Q: What does RPBE give for Cu at the Σ11 (113)[1-10] symmetric tilt grain boundary of fcc Al (one segregated atom for every 0.93 nm² of boundary) (remark: only its sign in r2SCAN was checked against measurements)?
A: The change in Griffith work of interfacial separation per solute atom (Rice-Wang, negative if embrittling), solute at the energetically preferred site on either fracture surface is -0.01 eV.

Task: estimate the PBEsol result for S at the fcc Ag Σ5 (210)[001] symmetric tilt GB (one segregated atom for every 0.75 nm² of boundary) (remark: only its sign in r2SCAN was checked against measurements).
Answer: Rice-Wang change in cleavage work per impurity atom (negative when embrittling), impurity left in place on cleavage -0.67 eV

Q: What does PBEsol give for P at the (21-31) twin boundary in hcp Ru (one solute atom per 0.93 nm²) (remark: only its sign in r2SCAN was checked against measurements)?
A: The change in Griffith work of interfacial separation per solute atom (Rice-Wang, negative if embrittling), solute at the energetically preferred site on either fracture surface is -1.24 eV.

Q: What does PBEsol give for the fcc Cu Σ27(115)[1-10] symmetric tilt grain boundary with a solute N atom (one segregated atom for every 1.00 nm² of boundary) (remark: only its sign in r2SCAN was checked against measurements)?
A: The change in Griffith work of interfacial separation per solute atom (Rice-Wang, negative if embrittling), solute at the energetically preferred site on either fracture surface is -1.01 eV.

Task: estimate the PBEsol result for H interstitial at the Σ5 (210)[001] symmetric tilt grain boundary in CsCl-type RuAl (one segregated atom for every 1.19 nm² of boundary) (remark: not checked against measurements).
Answer: change in Griffith work of interfacial separation per solute atom (Rice-Wang, negative if embrittling), solute at the energetically preferred site on either fracture surface -0.73 eV

Q: What does r2SCAN give for Al at the Σ5 (210)[001] symmetric tilt grain boundary in bcc Mo (one solute atom per 0.89 nm²) (remark: only its sign was checked against measurements)?
A: The change in Griffith work of interfacial separation per solute atom (Rice-Wang, negative if embrittling), solute at the energetically preferred site on either fracture surface is -0.98 eV and the areal change in separation energy caused by the solute, for the most favorable site on either fracture surface is -0.18 J/m².

Task: estimate the r2SCAN result for Cu substituting for W at the tetragonal WSi2(110)/Ti-terminated TiN(111) coincidence interface (Γ = 1/0.71 atoms/nm², 4:9 interface supercell, twisted by 0.2°, TiN lattice strained 1.2% and 0.4%) (remark: this method missed its lab check; an idealized interface, with no sites tried inside the TiN; the conductor would break within itself first).
Answer: Rice-Wang embrittlement energy per solute atom, signed negative for embrittlers and positive for cohesion enhancers, solute ending up on the WSi2 fracture surface -0.80 eV and shift in the work of separation per unit interface area due to segregation, for cleavage leaving the solute on WSi2 -0.18 J/m²

Q: What does RPBE give for substitutional Mn on the Al site at the Σ5 (310)[001] symmetric tilt grain boundary in L1₂-ordered Al3Sc (one segregated atom for every 1.06 nm² of boundary) (remark: not checked against measurements)?
A: The change in Griffith work of interfacial separation per solute atom (Rice-Wang, negative if embrittling), solute at the energetically preferred site on either fracture surface is 0.74 eV.